Relaxed structures from a DFT study of a Si vacancy near the interface of HfO2/SiO2 on Si0.5Ge0.5(001) strained to Si

They can include metastable forms and reference structures, such as a clean host or a free molecule. Learned potentials proposed many of the starting structures, and made any amorphous part.

A periodic cell (Ge80H8Hf66O260Si163), relaxed in HSE06:
577
Lattice="10.8885 10.8885 0 -10.8885 10.8885 0 1.0953 -0.3708 38.3968" pbc="T T T"
O -8.038 13.613 0.015
O 2.836 13.647 0.02
O -2.595 8.124 0.068
Si -1.439 9.259 0.143
O -2.56 19.001 0.062
Si -1.42 20.153 0.147
Si 1.963 7.048 0.233
Si 4.027 9.436 0.21
Si -6.859 14.731 0.161
Si 4.027 14.748 0.179
Si 1.6 1.72 0.278
Si -6.853 9.439 0.272
Si 1.598 12.626 0.273
Si -3.666 17.85 0.339
Si 1.97 17.942 0.262
Si -3.682 6.961 0.366
Si -3.408 12.672 0.43
Si 7.472 12.693 0.447
Si -1.768 14.481 0.432
Si -1.786 3.616 0.457
Si 0.19 8.097 1.425
Ge 5.601 8.223 1.504
Si -8.061 10.98 1.535
Si 2.835 10.986 1.478
Si -5.246 13.613 1.531
Si 0.204 18.997 1.462
Si 3.018 5.477 1.559
Ge -5.285 8.222 1.568
Si -2.42 10.917 1.585
Si 8.474 10.926 1.57
Si 5.639 13.636 1.567
Si 3.006 16.364 1.604
Ge 0.065 2.788 1.67
Si -2.579 5.408 1.709
Ge 0.066 13.673 1.685
Si -2.56 16.287 1.658
Ge 1.51 9.535 2.831
Si -1.117 6.793 2.949
Ge -9.36 9.518 2.916
Ge 7.006 9.595 2.925
Si -6.631 12.277 2.93
Si 4.24 12.259 2.916
Si -1.132 17.665 2.938
Ge 1.545 4.191 2.962
Ge -6.587 6.835 3.048
Ge 4.31 6.841 2.996
Ge -3.871 9.6 2.982
Ge -3.938 14.949 3.015
Ge 1.53 15.066 3.011
Ge -1.144 1.316 3.11
Ge -3.964 4.086 3.088
Ge -1.146 12.2 3.119
Si 2.908 2.765 4.312
Si -2.489 8.163 4.328
Si 2.884 8.25 4.279
Si 5.582 10.897 4.331
Si 2.904 13.604 4.335
Si -2.522 19.054 4.284
Si -2.527 2.726 4.438
Si 0.185 5.48 4.408
Si -7.978 8.223 4.383
Ge 0.258 10.828 4.447
Si -5.309 10.927 4.374
Si -2.54 13.623 4.423
Ge -5.232 16.344 4.413
Si 0.139 16.371 4.435
Ge -5.266 5.481 4.514
Ge -10.647 10.85 4.476
Ge 1.609 6.86 5.721
Si 4.24 9.522 5.717
Ge 1.617 1.426 5.817
Si -1.152 4.104 5.796
Ge 4.197 4.152 5.776
Ge -3.825 6.866 5.842
Ge 7.019 6.859 5.788
Ge -1.187 9.505 5.817
Ge 9.65 9.493 5.791
Si -6.624 9.559 5.79
Ge 6.967 12.221 5.761
Ge -3.917 12.271 5.792
Ge 1.601 12.255 5.84
Si -1.212 14.987 5.82
Ge 4.181 14.97 5.812
Ge 1.554 17.726 5.774
Si 3.233 5.846 7.143
Si 5.303 7.913 7.092
Si 0.242 2.815 7.201
Si -2.484 5.443 7.211
Ge 0.237 8.146 7.222
Si -5.278 8.201 7.198
Si 2.968 10.84 7.207
Si 8.272 10.833 7.183
Si -7.939 10.919 7.211
Si -2.533 10.918 7.183
Si 0.145 13.611 7.192
Ge 5.612 13.609 7.189
Ge -5.296 13.685 7.195
Si -2.565 16.355 7.218
Si 2.888 16.38 7.207
Ge 0.165 19.05 7.222
Si -1.2 1.365 8.544
Ge 1.755 4.314 8.526
Ge 6.83 9.358 8.533
Ge -3.89 4.1 8.601
Si -6.623 6.817 8.577
Ge -1.167 6.806 8.649
Ge -3.866 9.544 8.588
Ge -9.335 9.565 8.606
Ge 4.265 12.243 8.63
Ge -6.625 12.302 8.64
Si -1.203 12.252 8.583
Ge 1.536 14.987 8.572
Ge -1.226 17.698 8.65
Ge 1.761 9.352 8.659
Ge -4.095 15.191 8.66
Si 0.185 10.796 9.942
Si 2.962 2.873 9.997
Ge 0.251 5.453 10.049
Si -7.949 8.176 9.972
Si -2.522 8.197 10.027
Si 8.291 8.185 10.027
Ge -5.214 10.928 10.03
Ge 5.661 10.859 10.026
Si 10.985 10.89 9.955
Si 8.35 13.574 9.968
Si -2.628 13.66 9.967
Si 2.937 13.681 9.982
Ge 0.174 16.327 10.048
Si 5.591 16.341 9.98
Si 5.261 5.769 10.084
Si 3.277 7.818 10.056
Ge 1.538 1.408 11.2
Ge 1.55 12.232 11.221
Ge -1.236 4.071 11.378
Ge -3.918 6.807 11.369
Ge 6.922 6.826 11.428
Ge -6.593 9.525 11.398
Si -1.186 9.54 11.43
Ge 4.327 9.463 11.445
Si 9.645 9.552 11.415
Ge -1.287 14.967 11.402
Si 4.287 15.002 11.423
Ge 1.579 17.742 11.415
Si 4.269 4.164 11.503
Ge 1.63 6.83 11.481
Ge 7.035 12.248 11.479
Ge -3.865 12.297 11.503
Si 2.907 10.94 12.638
Si -7.978 10.997 12.615
Ge 0.162 2.645 12.702
Ge 0.144 13.509 12.675
Si -2.581 5.466 12.787
Si 0.175 8.195 12.803
Si 5.609 13.623 12.843
Si -2.617 16.348 12.823
Si 2.967 16.395 12.805
Si 0.136 19.083 12.77
Si 2.943 5.486 12.926
Ge -5.221 8.169 12.89
Si -2.545 10.839 12.899
Si 8.337 10.837 12.93
Si -5.271 13.658 12.885
Ge 5.71 8.21 12.996
Ge -9.294 9.617 13.999
Ge 1.535 14.957 13.984
Ge 1.517 4.048 14.077
Si -1.2 6.818 14.139
Ge 1.609 9.6 14.055
Si -6.662 12.216 14.133
Si 4.231 12.195 14.123
Si -1.221 17.721 14.143
Ge -1.146 12.172 14.247
Ge 9.754 12.184 14.252
Ge -3.938 15.016 14.329
Ge 6.956 15.004 14.27
Ge 4.211 6.899 14.414
Ge 4.199 17.769 14.36
Ge -3.859 9.516 14.452
Ge 7.052 9.559 14.545
Si -0.01 16.111 15.313
Si 2.63 2.485 15.398
Si -0.033 5.223 15.359
Si 2.625 13.397 15.351
Si 0.545 0.181 15.514
Si -2.211 2.981 15.482
Si -7.635 8.801 15.489
Si 3.269 8.809 15.55
Si -5.839 10.449 15.472
Si 5.049 10.477 15.528
Si 0.542 11.084 15.519
Si -2.193 13.868 15.486
Si -5.043 5.766 15.631
Si 5.853 5.788 15.679
Si -2.63 7.824 15.754
Si 8.27 7.836 15.79
O 1.58 1.363 15.948
O 1.555 12.298 15.909
O -1.083 15.001 15.926
O -1.133 4.131 15.954
O -3.83 6.768 16.054
O 7.073 6.781 16.107
H 0.744 16.759 16.407
H 0.708 5.885 16.453
O 3.106 3.274 16.737
O 3.089 14.183 16.697
O -2.722 13.108 16.827
O 8.139 13.106 16.818
O 0.324 10.286 16.934
H -5.599 10.92 16.866
H 5.256 10.991 16.912
O 0.312 21.136 16.913
O 2.505 8.704 17.023
O 2.504 19.583 16.972
O 5.144 5.415 17.09
O 5.155 16.279 17.053
O -1.94 8.048 17.237
O -1.91 18.949 17.259
Si 1.295 9.38 17.885
Si 1.311 20.256 17.86
Si 2.612 14.251 18.243
Si 2.614 3.368 18.275
O -0.829 5.904 18.338
Si -3.007 13.61 18.336
Si 7.879 13.603 18.333
O -4.397 14.434 18.263
O 6.494 14.433 18.278
O -0.805 16.793 18.329
O 1.095 3.979 18.372
O 1.095 14.858 18.365
Si 5.33 4.643 18.482
Si -1.078 7.494 18.507
O 0.354 8.242 18.536
Si 5.329 15.531 18.461
Si -1.047 18.38 18.518
O 0.389 19.121 18.547
O -1.631 3.458 18.795
O -1.635 14.361 18.802
O -8.202 12.785 18.908
O 2.686 12.771 18.864
O 3.837 15.081 18.934
O 3.838 4.201 18.965
Si -0.357 4.478 18.964
O -8.892 10.257 19.022
Si -0.349 15.367 18.963
O 1.967 10.254 19.066
O -3.391 12.382 19.285
O 7.501 12.37 19.278
O -4.954 5.58 19.633
O 5.954 5.571 19.649
O -1.853 7.757 19.937
Si -8.802 11.643 19.857
Si 2.088 11.662 19.856
O -1.829 18.636 19.945
O 0.582 1.257 20.222
O 0.593 12.189 20.23
O -4.191 10.077 20.302
O 6.69 10.071 20.301
O -0.138 4.698 20.537
O -0.13 15.589 20.536
Si -3.324 11.436 20.577
Si 7.556 11.43 20.576
O 9.147 11.138 20.783
O -1.729 11.153 20.772
Si -4.488 5.192 21.137
O -7.937 11.477 21.203
O 2.965 11.507 21.195
Si -4.478 16.074 21.155
Si -0.48 1.027 21.389
O -3.044 4.538 21.402
Si -0.472 11.93 21.389
O -3.035 15.422 21.42
Si -1.665 7.989 21.536
Si -1.656 18.877 21.543
Hf -4.864 8.802 21.627
Hf 6.028 8.796 21.629
O -4.488 6.664 21.837
O 6.406 6.66 21.848
O -5.58 15.046 21.786
O 5.302 15.052 21.776
O -0.5 8.942 21.928
O -0.493 19.833 21.932
O 3.281 5.766 22.002
O -3.786 12.099 21.966
O 7.09 12.102 21.959
O 3.28 16.659 22.004
Hf -1.152 4.464 22.148
O -0.835 2.412 22.228
O -6.708 8.24 22.213
O 4.181 8.236 22.205
O -0.832 13.307 22.239
Hf -1.139 15.359 22.152
O -1.549 6.574 22.379
O -3.006 8.561 22.36
O 7.888 8.56 22.36
O -1.541 17.465 22.39
O 2.876 3.158 22.511
Si 3.914 4.376 22.534
O 1.588 7.71 22.477
O 2.873 14.052 22.514
Si 3.912 15.269 22.534
O 1.586 18.599 22.485
O 0.172 0.279 22.671
Si 3.048 7.197 22.7
O 0.179 11.17 22.664
Si 3.047 18.088 22.705
O -5.445 10.266 22.906
O 5.448 10.261 22.906
Hf -7.727 11.932 23.114
Hf 3.162 11.937 23.112
O 0.412 4.811 23.473
Hf 0.726 9.24 23.45
O 0.419 15.704 23.479
Hf 0.725 20.129 23.46
O -8.269 9.965 23.616
O 2.622 9.968 23.605
Hf -3.281 6.642 23.651
Hf -3.276 17.532 23.658
Hf -4.282 11.744 23.855
Hf 6.605 11.745 23.852
O -5.969 12.835 23.904
O 4.919 12.835 23.903
O 1.606 1.826 24.051
O 1.608 12.716 24.053
O 3.866 4.611 24.186
O -4.391 5.019 24.156
O 3.867 15.502 24.187
O -4.388 15.909 24.157
Hf -0.429 1.549 24.283
O -2.008 4.874 24.268
Hf -0.427 12.438 24.285
O -2.457 12.879 24.336
O 8.43 12.881 24.33
O -2.004 15.764 24.276
O 3.38 7.222 24.371
O -4.978 7.618 24.374
O 5.912 7.62 24.375
O 3.38 18.11 24.377
Hf 1.867 3.837 24.504
Hf -6.416 9.202 24.456
Hf 4.472 9.203 24.454
Hf 1.87 14.727 24.509
O 0.602 7.835 24.983
O 0.603 18.724 24.992
Hf -0.436 6.039 25.055
O -2.131 7.447 25.107
O -0.221 10.615 25.061
O 10.665 10.617 25.066
Hf -0.434 16.928 25.063
O -2.127 18.339 25.113
O -4.642 10.164 25.223
O 6.245 10.166 25.223
Hf 5.072 5.93 25.319
Hf -3.361 14.505 25.344
Hf 7.526 14.505 25.344
Hf 5.072 16.818 25.321
O -7.151 11.231 25.393
O 3.737 11.23 25.392
O 0.14 3.075 25.587
O 0.142 13.963 25.59
O 1.403 5.492 25.78
O 1.405 16.381 25.789
O -4.288 12.574 25.858
O 6.602 12.575 25.856
Hf -6.323 13.088 26.036
Hf 4.566 13.086 26.037
O 2.739 3.013 26.218
O 2.741 13.901 26.223
Hf 2.183 7.324 26.335
O -5.275 14.906 26.261
O 5.613 14.906 26.262
Hf 2.186 18.214 26.341
O -7.151 8.784 26.356
O 3.736 8.783 26.352
O -4.161 6.276 26.657
O 6.728 6.277 26.657
O 3.782 6.037 26.835
O -2.252 9.774 26.847
O 3.785 16.925 26.84
O -1.072 6.003 26.931
O 8.636 9.774 26.851
O -1.073 16.892 26.938
Hf -2.558 7.587 27.108
Hf 8.331 7.589 27.113
Hf -0.333 10.432 27.115
Hf 10.555 10.434 27.12
Hf -4.035 10.65 27.084
Hf 6.853 10.652 27.084
O 1.484 0.779 27.185
O -2.874 3.76 27.238
O 1.309 9.126 27.198
Hf -7.841 10.479 27.239
Hf 3.047 10.478 27.236
O 1.484 11.667 27.183
O -2.873 14.65 27.238
O 1.31 20.016 27.203
O -0.931 1.463 27.371
O -0.931 12.349 27.369
Hf 0.964 2.717 27.487
Hf 0.967 13.605 27.491
O -6.168 11.793 27.674
O 4.721 11.792 27.674
O -4.353 8.828 27.889
O 6.533 8.829 27.888
Hf -4.348 4.924 28.225
Hf -4.348 15.814 28.224
O -0.884 7.941 28.345
O 1.969 6.906 28.391
O 1.973 17.797 28.397
O -0.885 18.829 28.351
O -0.473 3.92 28.529
O -3.598 12.034 28.51
O 7.29 12.036 28.51
O -0.473 14.807 28.529
O 2.271 3.79 28.644
O 2.271 14.682 28.649
Hf -1.986 13.392 28.705
Hf 8.902 13.393 28.709
Hf 3.407 5.474 28.816
O -5.951 14.574 28.794
O 4.939 14.573 28.796
Hf 3.407 16.364 28.822
O -2.833 6.179 28.871
O -2.835 17.07 28.874
Hf -0.901 5.864 29.072
Hf -0.903 16.751 29.077
O -5.64 6.401 29.174
O 5.247 6.402 29.171
O -8.088 9.724 29.202
O 2.8 9.723 29.197
O -0.236 10.333 29.195
O 10.651 10.334 29.199
Hf 0.862 8.516 29.302
Hf 0.86 19.404 29.306
Hf -5.263 12.777 29.528
Hf 5.626 12.777 29.532
O 0.95 1.874 29.685
Hf -5.09 8.338 29.717
Hf 5.801 8.339 29.717
O 0.956 12.761 29.683
O -3.561 14.359 29.735
O 7.328 14.361 29.738
O -5.453 10.489 29.974
O 5.435 10.489 29.974
O -7.128 12.402 30.223
O 3.763 12.402 30.226
O 0.205 6.943 30.437
O 0.207 17.829 30.44
Hf 2.386 2.975 30.526
Hf 2.389 13.865 30.53
O -1.588 12.766 30.592
O 9.296 12.764 30.596
O 2.925 5.111 30.699
O -3.482 8.209 30.702
O 7.412 8.225 30.7
O 2.93 15.999 30.707
Hf -7.246 10.373 30.849
Hf 3.64 10.371 30.846
Hf 0.037 11.378 30.906
Hf 10.921 11.379 30.911
O -1.316 4.65 31.084
O -1.315 15.543 31.078
O -6.443 8.487 31.223
O 4.443 8.486 31.217
O 0.935 9.362 31.209
O 0.929 20.25 31.213
O -5.004 13.388 31.569
O 5.883 13.394 31.574
Hf -2.928 14.132 31.723
Hf 7.959 14.134 31.728
O 1.975 0.85 31.924
O 1.98 11.74 31.927
O 1.096 3.691 31.986
O 1.096 14.579 31.986
Si -0.273 4.496 32.295
Si -3.143 8.407 32.266
Si 7.748 8.414 32.266
Si -0.273 15.386 32.29
O 3.541 3.392 32.384
O -3.778 4.926 32.425
O 3.539 14.279 32.393
O -3.783 15.813 32.41
O -1.684 7.847 32.522
Hf 0.304 7.868 32.468
O -1.684 18.738 32.525
Hf 0.305 18.755 32.472
O 2.431 7.219 32.582
O -3.391 9.952 32.637
O 7.5 9.956 32.65
O -0.978 10.986 32.596
O 9.91 10.992 32.606
O 2.432 18.105 32.59
Hf 2.548 5.192 32.778
Si -6.03 13.49 32.836
Si 4.861 13.495 32.845
Hf 2.548 16.08 32.789
O 0.385 5.815 32.937
O 0.385 16.7 32.942
O -7.643 9.844 33.021
O 3.252 9.846 33.019
O -3.044 12.594 32.951
O 7.844 12.599 32.96
O -4.345 7.593 33.089
O 6.541 7.594 33.078
Si -2.446 11.136 33.242
O -6.609 12.01 33.2
O 4.286 12.014 33.209
O 4.767 5.957 33.269
Hf -6.796 7.958 33.287
Hf 4.092 7.957 33.282
Si 8.442 11.141 33.255
Si -8.116 11.364 33.313
Si 2.78 11.366 33.314
O 4.767 16.847 33.274
O -1.072 3.581 33.405
Si -4.475 5.944 33.43
Si 6.415 5.945 33.416
O -1.081 14.468 33.392
O -5.433 14.197 34.177
O 5.455 14.208 34.185
O 0.317 8.713 34.263
O 0.33 19.603 34.265
O 1.946 0.78 34.627
O 1.956 11.668 34.631
O 2.47 5.213 34.736
O 2.482 16.106 34.75
O -3.675 5.846 34.848
O -3.664 16.738 34.827
O -2.594 10.951 34.863
O 8.29 10.96 34.877
Si -0.868 3.428 35.065
O 3.451 7.624 35.136
Si -0.87 14.314 35.052
O 3.461 18.517 35.147
O 0.652 2.872 35.423
O 0.654 13.763 35.398
O -1.223 4.906 35.597
O -1.6 7.454 35.587
O -2.063 13.385 35.579
O 8.825 13.39 35.589
O -1.218 15.792 35.584
O -1.587 18.345 35.578
O 3.514 2.519 35.659
Si -0.109 8.135 35.697
O 3.513 13.421 35.662
Si -5.75 13.669 35.703
Si 5.136 13.685 35.712
Si -0.095 19.025 35.699
Si 1.986 1.937 35.771
Si -2.371 6.048 35.807
Si 2.475 6.463 35.755
O -4.658 12.45 35.83
O 6.224 12.463 35.835
Si 1.987 12.834 35.765
Si -2.361 16.94 35.787
Si 2.487 17.355 35.77
Si -3.048 12.123 35.874
Si 7.834 12.134 35.885
O 0.971 6.989 36.051
O 0.98 17.876 36.056
O -0.06 9.206 36.949
O -5.423 14.66 36.956
O 5.465 14.673 36.971
O -0.041 20.096 36.951
O 1.909 1.219 37.22
O 2.895 5.89 37.217
O 1.898 12.131 37.219
O 2.902 16.794 37.239
O -2.978 5.955 37.309
O -2.973 16.85 37.285
H -5.162 9.625 37.425
H 5.706 9.61 37.352
O -2.722 11.657 37.373
O 8.146 11.681 37.392
H -0.23 3.672 37.52
H -0.189 14.504 37.494
O 3.994 7.95 38.216
O -6.872 7.947 38.253
